DFT results

- CdCl2 (cadmium chloride) (R-3m), two-dimensional (2D) nanosheet, number of layers: 2: PBE+D3(BJ) CBM depth below vacuum 4.19 eV
- MnCdCl4 (C2/m), two-dimensional (2D) nanosheet, 1-layer slab: LDA CBM depth below vacuum 4.85 eV
- BP (P63/mmc), sheet, 1 layer: r²SCAN CBM depth below vacuum 4.18 eV
- Ga2NAs(11-20) (R3m), film 7.2 angstroms in thickness: r²SCAN CBM depth below vacuum 4.35 eV
- GaAl2P2As(11-20) (P3m1), film 3.9 angstroms in thickness: SCAN CBM depth below vacuum 3.72 eV
- Pt3HfSe8 (P2/m), two-dimensional (2D) nanosheet, 1-layer slab: GGA-PBE CBM depth below vacuum 4.51 eV
- ordered InOCl0.5Br0.5 (Pmm2), two-dimensional (2D) nanosheet, 1-layer slab: HSE06@PBE (remark: doubtful) CBM depth below vacuum 4.78 eV
- ordered In0.5Ga0.5P0.5As0.5, thin film exposing the (11-20) face, about 8 Å thick, orientation given in the ordered crystal's axes, with nitrogen in place of the outermost arsenic: r2SCAN+rVV10 CBM depth below vacuum 4.09 eV
- beta-Ge3N4 (P63/m), (0001) surface, 7.8 Å film: GGA-PBEsol CBM depth below vacuum 5.37 eV
- alpha-gallium fluoride(10-10), film 7.2 angstroms in thickness: HSE06@PBE CBM depth below vacuum 5.54 eV
- BiSbSeTe2 (R3m), two-dimensional (2D) nanosheet, 1-layer slab: r2SCAN+rVV10 (remark: doubtful) CBM depth below vacuum 4.66 eV
- YAlO3 (R-3c), (11-20) surface, 5.3 Å film: r²SCAN CBM depth below vacuum 1.96 eV
- Al3P2As (Pmn21), (100) surface, 5.9 Å film: RPBE CBM depth below vacuum 5.02 eV
- Ga2AlAs2Sb (Pmn21), (100) surface, 8.2 Å film: GGA-PBEsol CBM depth below vacuum 4.13 eV
- rutile manganese(II) fluoride(0 0 1), film 9.9 angstroms in thickness: WC (remark: not the ground state) CBM depth below vacuum 2.99 eV
- BaSeO3 (barium selenite) (P21/m), (0 1 0) slab, film 5.6 angstroms in thickness: GGA-PBEsol CBM depth below vacuum 1.84 eV
- LaLuO3 (lanthanum lutetium oxide), thin film exposing the (11-20) face, thickness ≈ 8 Å, indices referred to the ordered cell: RPBE CBM depth below vacuum 1.33 eV
- HfSSe, neutral S on the Se site (S_Se) in a sheet, 36 atoms/cell: WC CBM depth below vacuum 5.24 eV
- α-SnS (Pnma), sheet, 2 layers: rVV10 CBM depth below vacuum 3.49 eV; vs observed: SnS (Pnma): electron affinity = 3.65 eV (single crystal, 300 K, XPS and IPES)
- ordered Al0.25Ga0.75Se0.5S0.5, two-dimensional (2D) nanosheet: GGA-PBE (remark: doubtful) CBM depth below vacuum 3.68 eV
- 2H-WSSe (P63mc), sheet, 1 layer: r2SCAN+D3(BJ) (remark: doubtful) CBM depth below vacuum 4.12 eV
- ordered PtSe1.5Te0.5 (P3m1), two-dimensional (2D) nanosheet, 1-layer slab: GGA-PBE (remark: doubtful) CBM depth below vacuum 4.83 eV
- Al2GaPAs2(11-20) (P3m1), film 7.9 angstroms in thickness: GGA-PBE CBM depth below vacuum 4.21 eV
- ordered SrZr0.5Ti0.5O3(1 0 0) (I4/m), film 8.4 angstroms in thickness: GGA-PBE CBM depth below vacuum 3.16 eV
- 1T-tin diselenide, two-dimensional (2D) nanosheet, number of layers: 4: PBEsol+D3(BJ) CBM depth below vacuum 5.34 eV; vs observed: SnSe2 (P-3m1): electron affinity = 5.18 eV (n-type)
- Si2Ge2H, two-dimensional (2D) nanosheet: HSE06@PBE CBM depth below vacuum 3.63 eV
- ordered AlP0.5As0.5(11-20) (R3m), film 11.9 angstroms in thickness: PBE+D3 CBM depth below vacuum 4.36 eV
- InGaZnO4 (IGZO) (R3m), (11-20) slab, film 8.2 angstroms in thickness: GGA-PBE CBM depth below vacuum 4.33 eV
- ScAlN2 (P3m1), (11-20) surface, 8.3 Å film: revPBE CBM depth below vacuum 1.96 eV
- AlN (F-43m), (110) surface, 9.3 Å film: r2SCAN+rVV10 CBM depth below vacuum 2.76 eV; vs observed: AlN (P63mc): electron affinity = 1.9 eV
- GaInO3(0001) (R-3), film 9.3 angstroms in thickness: HSE06@PBE CBM depth below vacuum 3.94 eV
- Ta2O5 (tantalum pentoxide) (Cmmm), (0 1 0) slab, film 19.7 angstroms in thickness: RPBE CBM depth below vacuum 4.39 eV; vs observed: Ta2O5 (phase not stated): electron affinity = 3.3 eV